Computed values

[DFT-HSE06] Ti3SnO8 (Immm), (010) surface, ending in 2 O over Ti3SnO4, from the bulk band edges: ionization energy = 8.59 eV
[DFT-HSE06] trigonal Mg₂CdO₃ (101̄1) surface (No. 164), top layer a half-occupied layer of Cd, then O, from the bulk band edges: ionization energy = 5.63 eV
[DFT-r2SCAN] YOF (Pnma), (100) surface, ending in F over Y, from the bulk band edges: ionization energy = 7.26 eV
[r2SCAN+U] tetragonal MgNiO₂ (101) surface (No. 141), top layer NiO, then MgO, from the bulk band edges: ionization energy = 5.78 eV
[DFT-HSE06] monoclinic Ag₂Al₂TeSe₃ (001) surface (No. 5), top layer Se, then Al, from the bulk band edges: ionization energy = 6.28 eV
[DFT-HSE06] tetragonal Ag₂CuVTe₄ (111) surface (No. 111), top layer Ag₂Cu, then 3 Te, from the bulk band edges: ionization energy = 6.03 eV
[DFT-r2SCAN] N-Nb₂O₅ (301̄) surface (No. 12), top layer O, then NbO₂, from the bulk band edges: ionization energy = 7.07 eV [experiment: Nb2O5 (phase not stated): ionisation energy = 7.79 eV]
[DFT-r2SCAN] monoclinic RhSi₃P₃ (101) surface (No. 4), top layer Si, then 2 P, from the bulk band edges: ionization energy = 5.51 eV
[DFT-HSE06] monoclinic Bi₂Se₃ (001) surface (No. 12), top layer 2 Se, then Bi, from the bulk band edges: ionization energy = 6.00 eV
[r2SCAN+rVV10] Cu2InGaTe2Se2 (C2), (11-1) surface, ending in Se over Ga, from the bulk band edges: ionization energy = 5.04 eV
[DFT-HSE06] rhombohedral Ca₄NiO₆ (112̄0) surface (No. 167), top layer 2 Ca, then 2 O, from the bulk band edges: ionization energy = 5.13 eV
[DFT-HSE06] tetragonal EuCuTeF (102) surface (No. 129), top layer CuF, then Te, from the bulk band edges: ionization energy = 4.24 eV
[DFT-HSE06] monoclinic BiIn₃S₆ (101̄) surface (No. 11), top layer S, then In and S, from the bulk band edges: ionization energy = 6.46 eV
[DFT-HSE06] orthorhombic LaCrSe₃ (100) surface (No. 62), top layer Se, then La, from the bulk band edges: ionization energy = 5.30 eV
[DFT-r2SCAN] monoclinic Lu₅Ru₂O₁₂ (111̄) surface (No. 12), top layer Lu, then 2 O, from the bulk band edges: ionization energy = 4.90 eV
[DFT-HSE06] monoclinic TaVO₅ (101̄) surface (No. 14), top layer O, then O, O, V, V, O and TaO₃, from the bulk band edges: ionization energy = 9.93 eV